Calculated properties

near-interface As dangling-bond trap with Al, Ga and In back bonds (one of each) for Al2O3 on As-terminated In0.5Ga0.5As(001), 1.0 Å into the In0.5Ga0.5As from interface 2, the lower As-terminated (001) face of In0.5Ga0.5As against Al2O3, total charge 0, reaction: As-H + HF → As-F + H2 by r2SCAN (remark: one path at one site in one model; an end point may not be fully relaxed; not checked against measurements) => energy of the final state with respect to the neutral passivated site alone and a free HF molecule 0.77 eV, reaction energy for infinitely separated reactants and products 0.30 eV
amorphous SiO₂ film surface with an areal OH density of 4.1/nm², reaction [C7H17NO2Si]H* + HfCl4 → [C7H17NO2Si]HfCl3* + HCl at a full inhibitor layer of (3-aminopropyl)triethoxysilane (bound by APTES + H* → SiC7H18NO2* + C2H6O; 1.4 per nm²), 1.45 nm² slab cell, gas phase at 10 Pa by transition-state theory on HSE06-D3(BJ)//r²SCAN+rVV10 (remark: not checked against measurements; from a constrained structure, not a true saddle; one patch of a glass that a learned potential made; the products lie above the transition state; the slab has a lower form; with estimated vibrations) => log10 of the rate constant from the adsorbed state in s⁻¹ at 250 °C 2.8
a-Si₃N₄ slab terminated by NH₂ (4.3 nm⁻²) and NH (4.3 nm⁻²), reaction [C4H10O3Si]H* + HfCp(NMe2)3 → [C4H10O3Si]Hf(C5H5)(NMe2)2* + HNMe2 (HfCp(NMe2)3 = (cyclopentadienyl)tris(dimethylamido)hafnium) at a full inhibitor layer of butyltrihydroxysilane (bound by Si(nBu)(OH)3 + NH2* → SiC4H11O3* + NH3; 3.4 per nm²), slab cell with a surface area of 1.16 nm² by r²SCAN+rVV10 (remark: an unconfirmed saddle; one patch of a glass that a learned potential made; the slab has a lower form) => q_Bader of the reacting O atom at the transition state -1.56 e, q_Bader of the reacting H atom at the transition state 0.55 e, q_Bader of the reacting Hf atom at the transition state 2.37 e, q_Bader of the reacting N atom at the transition state -1.27 e
aqueous [WOF5]⁻, octahedral, singlet by B3LYP-D4/C-PCM with 12 explicit outer waters => mean W–F bond distance 1.925 angstrom, average tungsten–oxo bond length 1.707 angstrom, hydrogen-bond number NHB (donor: solute, acceptor: outer waters) 0.00, number of HOH···solute hydrogen bonds from the outer waters 4
180° DW on (213̄0) in wurtzite-type Ga₀.₈₇₀Sc₀.₁₃₀N, IDB* structure, kink-kink separation 2.5 cells, kink-mediated wall motion using the existing kinks, one random occupation of 216 sites by PBEsol on r²SCAN+rVV10 geometries (remark: not checked against measurements) => areal energy density of the domain wall 286 mJ/m²
Al(N(CH₃)₂)F(ad) dissociation to Al(N(CH₃)₂)(ad) + F(ad) over NiAl(110) (Al/Ni termination) by harmonic transition-state theory on optB88-vdW//rev-vdW-DF2 (remark: the same calculation in rev-vdW-DF2 missed its lab check on barriers) => log10 of the rate constant of the forward reaction in s⁻¹ at 200 °C 2.4, log10 of the rate constant of the forward reaction in s⁻¹ at 300 °C 4.6, log10 of the rate constant of the forward reaction in s⁻¹ at 400 °C 6.0, log10(k_rev/s⁻¹) at 300 °C, per site at unit coverages 13.1
molybdenum disilicide (MoSi₂) [I4/mmm], freestanding 1.19-nm-thick (101)-oriented thin film, 12 atomic layers, Si termination top and bottom, bulk-truncated d12(Si–Mo) = 0.99 Å by PBEsol + non-self-consistent spin-orbit coupling on rescaled r²SCAN geometries => N(EF) 0.446 states/(eV atom)
monoclinic zirconia [P2₁/c], point defect Fe_Zr, charge +2, spin 3, about C1 symmetry, nucleus: Fe with 6 O at 1.80 to 2.21 Å, part of the defect and with the most spin by HSE06 (remark: transition-metal guests' couplings missed their lab check; the orbital term is left out, and may be large) => smallest-magnitude eigenvalue of the iron-57 hyperfine A-tensor -4.14 MHz, principal component of the ⁵⁷Fe hyperfine tensor (second largest in magnitude) -10.6 MHz, largest-magnitude principal value of the ⁵⁷Fe hyperfine tensor -11.1 MHz, core spin-polarisation part of the isotropic HFCC a_iso of ⁵⁷Fe -20.7 MHz
clean molybdenum (110) versus OH-terminated amorphous SiO₂ (4.1 OH/nm²), initial uptake of bis(cyclopentadienyl)dihydridomolybdenum after the inhibitor bis(dimethylamino)dimethylsilane (100 Pa; a layer with a one-molecule gap in each cell wherever it stays), 10 Pa precursor partial pressure by transition-state theory on r²SCAN+rVV10 (no better than guessing on published processes) (remark: this method missed its lab check on sticking probabilities; first steps on ideal surfaces, not a film's selectivity; one patch of a glass that a learned potential made; the slab has a lower form; this approach missed its lab check on selectivity; uptake on Mo(110) may be too high; uptake on SiO2 is rough) => decadic logarithm of the uptake rate ratio r(Mo(110))/r(SiO₂) at 150 °C 27.8, decadic logarithm of the uptake rate ratio r(Mo(110))/r(SiO₂) at 250 °C 23.3, decadic logarithm of the uptake rate ratio r(Mo(110))/r(SiO₂) at 350 °C 20.2
WSi2 [I4/mmm], Mo migration by the vacancy mechanism, on W's site, paired with a vacancy of W, rich limits set by the pure elements or spontaneous vacancies, ignoring other compounds by PBEsol on r²SCAN geometries (remark: the same calculation in r2SCAN missed its lab check; may not be converged with the cell's size; a structure wasn't relaxed in its final electronic state; an upper bound; diffusion in real samples may be far faster) => diffusion activation energy at the equilibrium vacancy concentration under W-rich conditions 10.13 eV, diffusion activation energy at the equilibrium vacancy concentration under Si-rich conditions 8.79 eV
a-InGaZnO₄ model prepared by cooling at 270 K/ps, Zn atom (with a share of the trapped electrons; neighbours O at 1.91, 2.00 and 2.36 Å; nearest metal Zn at 2.50 Å; 1.67 Å from the defect) at an O vacancy holding one H (charge -1; as H on metal; the missing O was bonded to 1 In, 1 Ga and 2 Zn; nearest metals Zn at 1.7 Å, Zn at 1.8 Å, Ga at 1.8 Å, In at 2.6 Å and Zn at 3.3 Å) by HSE06 ΔSCF on r²SCAN geometries (remark: not checked against measurements; a learned potential made the glass; it may ionize in a larger cell; metals trap two of the electrons, and in HSE06 such forms are almost never as stable as charge +1; without the cell's charged background, about 0.2 eV higher per unit of positive charge) => Zn 2p core-level binding energy shift relative to the Zn average in the defect-free film -0.41 eV
Si-terminated IrSi(011) slab with W substituted at one Si site 1.5 Å below the surface, axes chosen so that b < a < c by r²SCAN+rVV10 on rescaled rev-vdW-DF2 geometries (remark: the same calculation in rev-vdW-DF2 missed its lab check on pure metals; a whole plane shifted sideways, so it may depend on the slab's size) => E_f(W_Si) with respect to solid W and Si 2.28 eV